Computed values

1. decomposition of surface-bound HCOOH to surface-bound COOH and H on Mo(110) with 10.7 coadsorbed O atoms per nm², surface cell area 1.12 nm²: rev-vdW-DF2 (remark: this method missed its lab check on clean surfaces' barriers; the layer has a lower arrangement that the search missed; the barrier may be far too high, as the path may not begin at the reactant's lowest pose; counts from the reactant's rearranged layer; the top may be too high, as its layer is in a higher form than the reactant's; any barrier to entering the layer is left out) apparent activation barrier, referenced to the gas-phase reactant -0.40 eV
2. C diffusion along the Σ3 (111)[1-10] symmetric tilt grain boundary in fcc Rh: RPBE (remark: the same calculation in r2SCAN missed its lab check) energy of substitutional C relative to the lowest-energy C configuration there 1.17 eV, excess energy of C on an interstitial site over the most favorable C configuration there 0.00 eV
3. bismuth solute at the Σ7 CSL symmetric tilt boundary (321)[-111] in fcc gold, solute at the most compressed Au site of the GB, 1 atom per 0.95 nm²: r²SCAN (remark: this method missed its lab check) segregation energy relative to a substitutional site in bulk Au (negative = favorable segregation) -0.08 eV
4. free pair of neutral germanium and selenium atoms, putative electronic ground state: scalar-relativistic r2SCAN highest occupied molecular orbital energy at a separation of 0.25 Å -2.45 eV, highest occupied molecular orbital energy at a separation of 0.3 Å -2.58 eV, highest occupied molecular orbital energy at a separation of 0.35 Å -3.54 eV, highest occupied molecular orbital energy at a separation of 0.4 Å -5.49 eV, highest occupied molecular orbital energy at a separation of 0.45 Å -3.91 eV, highest occupied molecular orbital energy at a separation of 0.5 Å -3.23 eV
5. clean (111) surface of platinum, reaction HfCp2Cl2 → Hf(C5H5)2Cl* + Cl* (HfCp2Cl2 = dichlorobis(cyclopentadienyl)hafnium), 1.07 nm² supercell: RPBE//r2SCAN+rVV10 (remark: not checked against measurements; its electronic state is in doubt) ΔE, separated reactants → adsorbed products, annealed surface 1.31 eV
6. layer of I adatoms on the (100) surface of HfN with mixed Hf-N termination, surface cell area 1.03 nm²: r2SCAN+rVV10//rev-vdW-DF2 (remark: not checked against measurements; the program warned about an electronic state) mean energy of formation per adsorbate from I2(g) at 7.8 per nm² -2.34 eV
7. the sublimation Al2(OtBu)6(s) → Al2(OtBu)6(g), molecular crystal, space group P-1, 1 formula unit per primitive cell, hypothetical packing copied from the In analogue, an ordered model of a disordered crystal: rev-vdW-DF2 (remark: this method missed its lab check on differences between like compounds; this functional's sublimation energies depend on the pseudopotentials) vibrationless sublimation energy Δ_subE at 0 K 139.4 kJ/mol, ΔH_subl at T = 298 K 136.3 kJ/mol, crystal dissociation energy into unrelaxed monomers 144.5 kJ/mol, ΔE_intra (crystal conformation → relaxed gas-phase conformation) -5.1 kJ/mol
8. a-InGaZnO4 (low density, 5.53 g/cc), O atom (bonded to 2 Ga and 1 Zn; 2.57 Å from the defect) at interstitial H (charge -1; as H on metal; nearest metals Zn at 1.7 Å, Ga at 1.8 Å, Zn at 2.2 Å, Ga at 2.9 Å and Ga at 3.1 Å): r²SCAN (remark: such values missed their lab check; a learned potential made the glass; usually not the lowest form at this charge) ¹⁷O NMR quadrupolar coupling parameter C_Q 4.34 MHz, electric field gradient asymmetry parameter 0.46
9. gaseous Ti(HCOO)F3: ωB97X-D3(BJ) permanent dipole moment 2.82 D
10. monoclinic HfO2, hafnium-site silicon (Si(Hf)), overall spin moment 1 μB when the defect charge is +1, 0 μB when it is 0: r²SCAN (remark: this method missed its lab check) E(+/0) - E_VBM 0.08 eV, E_CBM - E(+/0) 4.50 eV
11. Ta at the (10-11)[1-210] symmetric tilt grain boundary of hcp Ru, Γ = 1/0.66 atoms/nm²: r²SCAN (remark: only its sign was checked against measurements) Rice-Wang change in work of separation per solute atom, solute left in its as-cleaved position (negative if embrittling) 0.34 eV, change in work of separation per unit area (solute left in its as-cleaved position) 0.08 J/m^2
12. tetragonal SrTiO3 (I4/mcm), Cu on Ti's site, charge -1, spin 1, about C1 symmetry, nucleus: O with 2 Ti at 1.97 Å and 2 Sr at 2.67 to 2.73 Å, 5.84 Å from the atom with the most spin: DD-PBE0 on HSE06 geometries (remark: some of the distortion may be the host's own) isotropic ¹⁷O hyperfine constant A_iso -2.28 MHz, ¹⁷O dipolar hyperfine coupling T (A∥ = a_iso + 2T) -0.80 MHz, nuclear quadrupole coupling constant of ¹⁷O -1.27 MHz, net spin within the atom's Voronoi cell 0.009 electrons
13. GaN:Ca,Ge (16.7 and 16.7 cat%, respectively), layered hexagonal structure with the layers fixed flat, unstressed, disorder represented by a single Ga32Ca8Ge8N48 quasirandom cell: GGA-PBEsol (remark: not checked against measurements) relative energy with respect to the wurtzite phase 359.4 meV per formula unit
14. orthorhombic Cu2GeSe3, r2SCAN cell and atomic positions, with b > c > a: LAK + Boltzmann transport with a constant relaxation time (remark: the same calculation in r2SCAN missed its lab check on Hall coefficients for a constant mean free path; its Fermi surface is small, so slight doping could change this greatly; it has a gap, or nearly one, in some functional, so may be no metal; a component's sign depends on the scattering that is assumed; so anisotropic that a polycrystal's value can lie far from the mean) ordinary Hall coefficient R0 at 295 K in a weak field parallel to a (negative for electron-like carriers) -228 ×10⁻¹⁰ m³/C, ordinary Hall effect (OHE) coefficient in a weak b-axis magnetic field at 295 K (negative for electrons) -44.3 ×10⁻¹⁰ m³/C, low-field ordinary Hall coeff. (295 K, B ∥ c, n-type negative) -219 ×10⁻¹⁰ m³/C, directional mean of the ordinary Hall coefficient for ωcτ ≪ 1 at 295 K (RH < 0 for electrons) -164 ×10⁻¹⁰ m³/C
15. tetragonal P42/nmc HfO2 co-doped with Al on 12.5% of cation sites and F on 6.25% of anion sites, unstressed, disorder represented by a single Hf28Al4O60F4 quasirandom cell: r2SCAN+rVV10 (remark: the tetragonal cell is distorted, and is tetragonal only on average; the cell is held, and may deform if free) mean Born charge of aluminum 3.30 e, mean Born charge of hafnium 5.11 e, mean Born charge of oxygen -2.51 e, mean Born charge of fluorine -1.47 e
16. added Mo atom in a-GeSe2, most stable site in each amorphous cell, cell-averaged: r²SCAN (remark: not checked against measurements; a learned potential made the glass; the guest binds to a flaw of the glass in some cells; inside a band) E(2+/+) - E_VBM -0.20 eV
17. Pt2Al3 (P-3m1): rev-vdW-DF2 phonon cutoff frequency ν_max, excluding LO–TO splitting 386 cm-1, zero-point vibrational energy 0.037 eV/atom, vibrational entropy S_vib(298 K), per mol f.u. 152.1 J/(mol K)
18. P21/c monoclinic phase of ZrO2 with C dopants occupying 6.25% of cation sites, unstressed, disorder represented by a single Zr30C2O64 quasirandom cell: GGA-PBEsol ⟨ε^S⟩, static relative permittivity 19.3, lowest eigenvalue of the clamped static dielectric tensor 16.9, intermediate principal clamped static permittivity ε^S 20.2, largest principal static dielectric constant at fixed strain 20.9
19. α-Al2O3 (R-3c), nitrogen–vacancy complex (N(O)–V(Al)), energetically preferred configuration in each charge state: r²SCAN (remark: the supercell may bias an open shell's anisotropy; not checked against measurements) rate of change of the formation energy with equibiaxial tensile strain in (001), charge -1, Fermi level at the top of the valence band -199 meV/%, dE_f/dε for uniaxial stress ∥ [100] (ε > 0 in tension, q = -1, EF = E_VBM, min. over orientations) -103 meV/%, max ∂E_form/∂ε for [100] uniaxial stress, tension positive, maximum taken over orientations, charge state q = -1, εF = VBM -10 meV/%
20. gas-phase reaction MoCl4(thf)2 + H2 → MoHCl3(thf)2 + HCl, thf: tetrahydrofuran: ωB97M-V//PBE0-D3(BJ) (remark: not checked against measurements) molar enthalpy of reaction, Δ_rH_m, at 298 K 107.3 kJ/mol, reaction Gibbs energy, ΔrG, at T = 298 K and p = 1 bar 93 kJ/mol, reaction Gibbs energy, ΔrG, at T = 500 K and p = 1 bar 84 kJ/mol, reaction Gibbs energy, ΔrG, at T = 700 K and p = 1 bar 77 kJ/mol
21. a 5-layer stack of BN in Ab Bc Ca Ab Ba stacking, sites lettered from the bottom, anions in capitals: HSE06 on r2SCAN+rVV10 geometries (remark: not checked against measurements) calculated band-gap energy 5.3 eV
22. epitaxial Cu strained to the in-plane lattice of Rh(111), 2-ML overlayer: r2SCAN+rVV10 (remark: the slab's magnetism may be an artefact) work function, φ 4.56 eV, shortest distance between the first layer and substrate Rh atoms 2.61 Å, average Bader charge of the first-layer atoms 0.11 e, magnitude of the Hirshfeld spin population N↑ − N↓ per atom in the top layer 0.00 μ_B, d-band centre of the outermost atomic layer, referenced to the Fermi energy -2.38 eV
23. Rh adatom on the mixed Al/Rh-terminated RhAl(211) surface (CsCl structure), bulk-terminated surface: r²SCAN (remark: not checked against measurements; uses lower magnetic states in which it wasn't relaxed; this ideal face wouldn't be stable in equilibrium) effective formation energy E_f,eff at T = 300 °C, referenced to the stoichiometric bulk 1.15 eV
24. amorphous Ga-Zn mixed oxide with a molar Ga-to-Zn ratio of 5:1, Ga atom (neighbours O at 1.82, 1.85 and 1.87 Å; H at 1.55 Å; nearest metal Ga at 3.10 Å; 1.55 Å from the defect) at an O vacancy holding two H (charge 0; as two H on metals; the missing O was bonded to 2 Ga and 2 Zn; nearest metals Zn at 1.8 Å, Ga at 2.0 Å, Ga at 2.1 Å, Zn at 2.3 Å and Ga at 3.3 Å): r²SCAN (remark: not checked against measurements; a learned potential made the glass; with the core hole its sign may differ) initial-state chemical shift of the Ga 1s binding energy from its mean in the defect-free film -0.08 eV, Ga 1s binding energy shift without final-state effects, relative to the same atom in the absence of the defect -0.27 eV